According to r2SCAN with a full core hole, a random O atom in amorphous InGaZnO4 with a low mass density of 5.53 g cm⁻³ (pristine structure) (remark: such values missed their lab check; a learned potential made the glass) has a mean O K-edge onset energy of the 4 sites coordinated by 1 Ga and 3 Zn (at a cross section of 0.25 Mb, 1 eV broadening, aligned to the experimental ZnO peak) of 532.17 eV, an arithmetic mean of the oxygen K-edge onsets of the 5 sites with bonds to 2 indium, 1 gallium and 1 zinc atoms (defined at 0.25 Mb, 1 eV spectral broadening, energy axis calibrated with the measured ZnO peak) of 532.10 eV, a mean O K-edge onset energy of the 5 sites coordinated by 2 In and 2 Zn (at a cross section of 0.25 Mb, 1 eV broadening, aligned to the experimental ZnO peak) of 531.70 eV, an O K-edge XAS onset energy averaged over the 4 sites coordinated by 4 In (at a cross section of 0.25 Mb, broadened by 1 eV, aligned to the experimental ZnO peak) of 531.72 eV and a mean O K-edge onset energy of the 6 sites coordinated by 1 In and 2 Ga (at a cross section of 0.25 Mb, 1 eV broadening, aligned to the experimental ZnO peak) of 532.42 eV. According to r2SCAN with half a core hole, an O atom (neighbours Ga at 1.90 Å (which has 5 O), Zn at 1.97 Å (4 O), In at 2.19 Å (6 O), In at 2.23 Å (6 O)) in amorphous multicomponent oxide with In, Ga and Zn cations in a mole ratio of 3:2:1 (pristine, quenched model 8, 1 eV broadening, energies calibrated against the measured ZnO peak) (remark: such values missed their lab check; a learned potential made the glass) has an O K-edge absorption onset at a cross section of 0.25 Mb of 532.65 eV, a center of gravity of the O K-edge absorption from 528 to 548 eV of 538.88 eV, a photon energy of the 1st of 3 absorption maxima at the oxygen K edge of 534.8 eV, a position of the 2nd of 3 oxygen K-edge absorption peaks of 536.9 eV and a position of the 3rd of 3 oxygen K-edge X-ray absorption peaks of 539.5 eV. According to r2SCAN with a full core hole, an O atom (of a hydroxyl; neighbours Ga at 1.90 Å (which has 5 O), Zn at 2.02 Å (4 O); H at 0.973 Å; 0.97 Å from the defect) at interstitial H (charge +1; as a hydroxyl; nearest metals Ga at 2.4 Å, Ga at 2.4 Å, Zn at 2.5 Å, Zn at 2.6 Å and Zn at 2.9 Å) in amorphous Ga-Zn-O with Ga:Zn = 1:1 (spectral broadening 1 eV, measured ZnO peak used as the energy calibration standard) (remark: such values missed their lab check; a learned potential made the glass) has an O K-edge absorption onset at a cross section of 0.25 Mb of 533.75 eV, a center of gravity of the O K-edge absorption from 528 to 548 eV of 539.78 eV, a photon energy of the 1st of 2 absorption maxima at the oxygen K edge of 535.8 eV and a position of the 2nd of 2 oxygen K-edge absorption peaks of 539.6 eV. At the r2SCAN with half a core hole level, an O atom (neighbours In at 2.14 Å (which has 6 O), In at 2.16 Å (5 O), In at 2.16 Å (6 O), In at 2.32 Å (6 O)) in amorphous In-Zn oxide (In:Zn = 5:1) (defect-free, quenched sample 1, 1 eV broadening, energy scale calibrated to ZnO's measured peak) (remark: such values missed their lab check; a learned potential made the glass) shows an O K-edge absorption onset at a cross section of 0.25 Mb of 531.32 eV, a center of gravity of the O K-edge absorption from 528 to 548 eV of 538.39 eV, a photon energy of the 1st of 3 absorption maxima at the oxygen K edge of 533.3 eV, a position of the 2nd of 3 oxygen K-edge absorption peaks of 536.6 eV and a position of the 3rd of 3 oxygen K-edge X-ray absorption peaks of 540.2 eV. According to LAK with a full core hole on r2SCAN geometries, an O atom (neighbours Ga at 1.85 Å (which has 4 O), Zn at 1.91 Å (4 O), Zn at 1.93 Å (4 O)) in amorphous Ga-Zn-O with Ga:Zn = 1:5 (pristine, quenched model 2, 1 eV broadening, energies calibrated against the measured ZnO peak) (remark: such values missed their lab check; a learned potential made the glass) has an O K-edge absorption onset at a cross section of 0.25 Mb of 532.21 eV, a center of gravity of the O K-edge absorption from 528 to 548 eV of 538.81 eV, a photon energy of the 1st of 4 absorption maxima at the oxygen K edge of 533.9 eV, a position of the 2nd of 4 oxygen K-edge absorption peaks of 535.5 eV, a position of the 3rd of 4 oxygen K-edge X-ray absorption peaks of 537.0 eV and an energy position of peak 4 of 4 in the O K-edge X-ray absorption near-edge structure of 544.9 eV. At the r2SCAN with a full core hole level, an O atom (neighbours Ga at 1.84 Å (which has 4 O), Ga at 1.87 Å (5 O), Ga at 2.01 Å (5 O)) in amorphous In-Ga-O with In:Ga = 1:1 (pristine, quenched model 5, 1 eV broadening, energies calibrated against the measured ZnO peak) (remark: such values missed their lab check; a learned potential made the glass) shows an O K-edge absorption onset at a cross section of 0.25 Mb of 532.61 eV, a center of gravity of the O K-edge absorption from 528 to 548 eV of 539.02 eV, a photon energy of the 1st of 4 absorption maxima at the oxygen K edge of 534.5 eV, a position of the 2nd of 4 oxygen K-edge absorption peaks of 537.7 eV, a position of the 3rd of 4 oxygen K-edge X-ray absorption peaks of 541.7 eV and an energy position of peak 4 of 4 in the O K-edge X-ray absorption near-edge structure of 546.0 eV. At the r2SCAN with a full core hole level, an O atom (neighbours Ga at 1.90 Å (which has 4 O), Ga at 1.93 Å (5 O), Zn at 2.05 Å (6 O), Zn at 2.12 Å (4 O)) in amorphous Ga-Zn-O with Ga:Zn = 2:1 (pristine, quenched model 1, 1 eV broadening, energies calibrated against the measured ZnO peak) (remark: such values missed their lab check; a learned potential made the glass) shows an O K-edge absorption onset at a cross section of 0.25 Mb of 532.84 eV, a center of gravity of the O K-edge absorption from 528 to 548 eV of 538.87 eV, a photon energy of the 1st of 5 absorption maxima at the oxygen K edge of 534.7 eV, a position of the 2nd of 5 oxygen K-edge absorption peaks of 537.0 eV, a position of the 3rd of 5 oxygen K-edge X-ray absorption peaks of 539.4 eV and an energy position of peak 4 of 5 in the O K-edge X-ray absorption near-edge structure of 542.1 eV. At the r2SCAN with half a core hole level, an O atom (neighbours In at 2.08 Å (which has 5 O), Zn at 2.17 Å (4 O), In at 2.17 Å (5 O), In at 2.23 Å (6 O); 2.51 Å from the defect) at an O vacancy (charge 0; the missing O was bonded to 1 In, 1 Ga and 2 Zn; nearest metals Ga at 1.5 Å, Zn at 1.7 Å, Zn at 2.1 Å, In at 2.4 Å and Zn at 3.4 Å) in amorphous In-Ga-Zn oxide (In:Ga:Zn = 4:2:3) (1 eV broadening, energy scale calibrated to ZnO's measured peak) (remark: such values missed their lab check; a learned potential made the glass) shows an O K-edge absorption onset at a cross section of 0.25 Mb of 531.11 eV, a center of gravity of the O K-edge absorption from 528 to 548 eV of 538.39 eV, a photon energy of the 1st of 3 absorption maxima at the oxygen K edge of 533.5 eV, a position of the 2nd of 3 oxygen K-edge absorption peaks of 540.0 eV and a position of the 3rd of 3 oxygen K-edge X-ray absorption peaks of 542.0 eV. At the LAK with a full core hole on r2SCAN geometries level, an O atom (neighbours Ga at 1.82 Å (which has 4 O), Zn at 2.03 Å (4 O), In at 2.11 Å (6 O)) in amorphous multicomponent oxide with In, Ga and Zn cations in a mole ratio of 1:2:1 (pristine, quenched model 8, 1 eV broadening, energies calibrated against the measured ZnO peak) (remark: such values missed their lab check; a learned potential made the glass) shows an O K-edge absorption onset at a cross section of 0.25 Mb of 531.81 eV, a center of gravity of the O K-edge absorption from 528 to 548 eV of 538.33 eV, a photon energy of the 1st of 3 absorption maxima at the oxygen K edge of 533.7 eV, a position of the 2nd of 3 oxygen K-edge absorption peaks of 537.4 eV and a position of the 3rd of 3 oxygen K-edge X-ray absorption peaks of 543.2 eV. At the r2SCAN with a full core hole level, an O atom (neighbours Ga at 1.93 Å (which has 4 O), In at 2.11 Å (5 O), In at 2.28 Å (6 O), In at 2.44 Å (6 O)) in amorphous In-Ga-O with In:Ga = 2:1 (pristine, quenched model 6, 1 eV broadening, energies calibrated against the measured ZnO peak) (remark: such values missed their lab check; a learned potential made the glass) shows an O K-edge absorption onset at a cross section of 0.25 Mb of 532.04 eV, a center of gravity of the O K-edge absorption from 528 to 548 eV of 538.40 eV, a photon energy of the 1st of 2 absorption maxima at the oxygen K edge of 533.6 eV and a position of the 2nd of 2 oxygen K-edge absorption peaks of 539.3 eV. At the LAK with a full core hole on r2SCAN geometries level, an O atom (neighbours Ga at 1.81 Å (which has 4 O), Ga at 1.83 Å (4 O), Zn at 2.27 Å (5 O)) in amorphous Ga-Zn-O with Ga:Zn = 5:1 (pristine, quenched model 7, 1 eV broadening, energies calibrated against the measured ZnO peak) (remark: such values missed their lab check; a learned potential made the glass) shows an O K-edge absorption onset at a cross section of 0.25 Mb of 532.09 eV, a center of gravity of the O K-edge absorption from 528 to 548 eV of 538.26 eV, a photon energy of the 1st of 2 absorption maxima at the oxygen K edge of 534.9 eV and a position of the 2nd of 2 oxygen K-edge absorption peaks of 536.7 eV. According to r2SCAN with half a core hole, an O atom (of a hydroxyl; neighbours Zn at 2.03 Å (which has 4 O), In at 2.22 Å (6 O), In at 2.41 Å (5 O); H at 0.980 Å; 0.98 Å from the defect) at interstitial H (charge +1; as a hydroxyl; nearest metals In at 2.4 Å, Zn at 2.4 Å, In at 2.7 Å, Zn at 2.7 Å and In at 2.7 Å) in amorphous In-Zn oxide (In:Zn = 1:1) (1 eV broadening, energy scale calibrated to ZnO's measured peak) (remark: such values missed their lab check; a learned potential made the glass) has an O K-edge absorption onset at a cross section of 0.25 Mb of 533.35 eV, a center of gravity of the O K-edge absorption from 528 to 548 eV of 539.83 eV, a photon energy of the 1st of 2 absorption maxima at the oxygen K edge of 535.6 eV and a position of the 2nd of 2 oxygen K-edge absorption peaks of 540.1 eV. At the LAK with a full core hole on r2SCAN geometries level, an O atom (neighbours Zn at 1.93 Å (which has 4 O), In at 2.11 Å (6 O), In at 2.15 Å (5 O), In at 2.53 Å (4 O); 3.1 Å from the defect) at an O vacancy (charge 0; the missing O was bonded to 4 In; nearest metals In at 1.8 Å, In at 2.1 Å, In at 2.2 Å, In at 2.8 Å and In at 3.5 Å) in amorphous multicomponent oxide with In, Ga and Zn cations in a mole ratio of 4:1:1 (spectral broadening 1 eV, measured ZnO peak used as the energy calibration standard) (remark: such values missed their lab check; a learned potential made the glass; includes a lasting rearrangement of the glass) shows an O K-edge absorption onset at a cross section of 0.25 Mb of 531.08 eV, a center of gravity of the O K-edge absorption from 528 to 548 eV of 538.09 eV, a photon energy of the 1st of 4 absorption maxima at the oxygen K edge of 532.8 eV, a position of the 2nd of 4 oxygen K-edge absorption peaks of 535.5 eV, a position of the 3rd of 4 oxygen K-edge X-ray absorption peaks of 538.8 eV and an energy position of peak 4 of 4 in the O K-edge X-ray absorption near-edge structure of 544.8 eV. At the LAK with a full core hole on r2SCAN geometries level, an O atom (neighbours Ga at 1.86 Å (which has 4 O), In at 2.06 Å (4 O), In at 2.14 Å (5 O)) in amorphous In-Ga oxide (In:Ga = 1:2) (defect-free, quenched sample 8, 1 eV broadening, energy scale calibrated to ZnO's measured peak) (remark: such values missed their lab check; a learned potential made the glass) shows an O K-edge absorption onset at a cross section of 0.25 Mb of 531.75 eV, a center of gravity of the O K-edge absorption from 528 to 548 eV of 538.29 eV, a photon energy of the 1st of 3 absorption maxima at the oxygen K edge of 534.0 eV, a position of the 2nd of 3 oxygen K-edge absorption peaks of 537.1 eV and a position of the 3rd of 3 oxygen K-edge X-ray absorption peaks of 540.5 eV. At the r2SCAN with a full core hole level, an O atom (neighbours Zn at 1.92 Å (which has 4 O), Zn at 1.95 Å (4 O), In at 2.23 Å (6 O), Zn at 2.37 Å (5 O)) in amorphous multicomponent oxide with In, Ga and Zn cations in a mole ratio of 2:1:3 (pristine, quenched model 7, 1 eV broadening, energies calibrated against the measured ZnO peak) (remark: such values missed their lab check; a learned potential made the glass) shows an O K-edge absorption onset at a cross section of 0.25 Mb of 531.61 eV, a center of gravity of the O K-edge absorption from 528 to 548 eV of 538.02 eV, a photon energy of the 1st of 2 absorption maxima at the oxygen K edge of 533.8 eV and a position of the 2nd of 2 oxygen K-edge absorption peaks of 537.4 eV. At the r2SCAN with a full core hole level, an O atom (neighbours Ga at 1.81 Å (which has 4 O), Ga at 1.92 Å (5 O), In at 2.12 Å (6 O)) in amorphous multicomponent oxide with In, Ga and Zn cations in a mole ratio of 2:3:1 (pristine, quenched model 1, 1 eV broadening, energies calibrated against the measured ZnO peak) (remark: such values missed their lab check; a learned potential made the glass) shows an O K-edge absorption onset at a cross section of 0.25 Mb of 532.50 eV, a center of gravity of the O K-edge absorption from 528 to 548 eV of 538.73 eV, a photon energy of the 1st of 4 absorption maxima at the oxygen K edge of 534.0 eV, a position of the 2nd of 4 oxygen K-edge absorption peaks of 537.1 eV, a position of the 3rd of 4 oxygen K-edge X-ray absorption peaks of 545.2 eV and an energy position of peak 4 of 4 in the O K-edge X-ray absorption near-edge structure of 547.2 eV.